Simulation summary

1. Ru(0001) with one hcp-bound O atom per four top-layer Ru atoms (2×2 periodicity), C atom (bonded to H and 2 C, and to Ru of the surface; one of 2 alike) of intact adsorbed Pt(MeCp)Me3, at a coverage of 0.99/nm²: r2SCAN+rVV10 (remark: partly dissociated, with a bond stretched by over 18%) r(C-H) 1.08 Å, smallest bonded C–C distance 1.42 Å, longest C–C bond 1.49 Å, adsorbate–surface C–Ru bond length 2.32 Å, vertical distance above the highest heavy atom of the adsorbate-free surface 1.2 Å
2. TiO2(001) (anatase, hydroxylated, terminal OH at 4.7 nm⁻²), C atom (bonded to 2 H and 2 C; one of 2 alike) of intact adsorbed butanal, at a coverage of 0.78/nm²: r2SCAN+rVV10 (remark: the real surface's full reconstruction is left out; at best metastable, as a reacted form is lower; a bond of the surface opens) r(C-H) 1.10 Å, C–C bond length 1.52 Å, vertical distance above the highest heavy atom of the adsorbate-free surface 1.8 Å